Task: estimate the DFT-r2SCAN result for As3 Ga1 In2 [No. 156].
Answer: V/N 27 Å³/atom